Computed values

We ran r2SCAN+rVV10 on the (110) surface of Ti₃WCo₂ [P4/mmm, No. 123] (film thickness 8.6 Å) and found that its electron work function is 4.45 eV.
We ran GGA-PBEsol on the (112̄0) surface of Fe₂Co₃Ni₂ [R3m, No. 160] (film thickness 4.9 Å) and found that its electron work function is 4.42 eV.
When the (001) surface of SrIrIn2 [Cmcm] (4.0 Å film) is calculated with r²SCAN, the electron work function is 3.53 eV.
When the (001) surface of ScNiGa₂ [Cmcm, No. 63] (film thickness 9.6 Å) is calculated with HSE06, the electron work function is 4.20 eV.
When the (110) surface of Y₂PtAl [P4/mmm, No. 123] (film thickness 7.5 Å) is calculated with SG4, the electron work function is 3.53 eV.
We ran PBEsol+D3(BJ) on the (0001) surface of Cu₃In [P6₃/mmc, No. 194] (film thickness 6.4 Å) and found that its electron work function is 4.61 eV.
When the (110) surface of W₄Ir₅Zn [P4/mmm, No. 123] (film thickness 7.8 Å) is calculated with GGA-PBEsol, the electron work function is 4.97 eV.
We ran GGA-PBEsol on the (100) surface of Mn₃Co₄Ga [I4/mmm, No. 139] (film thickness 9.9 Å) and found that its electron work function is 4.82 eV.
When the (11-20) surface of AgCu3Al3 [R3m] (4.1 Å film) is calculated with r²SCAN (remark: doubtful: the cells may differ in a second way, such as a distortion that only some of them made, so their differences needn't come from the stated change), the electron work function is 4.41 eV.
We ran HSE06 on the (11-20) surface of SrPtGa [P-6m2] (6.5 Å film) and found that its electron work function is 3.21 eV.
We ran MS-B86bl on the (110) surface of VPd2Au2 [I4/mmm] (7.8 Å film) and found that its electron work function is 4.77 eV.
When the (101̄0) surface of Sr₆ZnBi₂ [P6̄2m, No. 189] (film thickness 22.9 Å) is calculated with r²SCAN, the electron work function is 2.52 eV.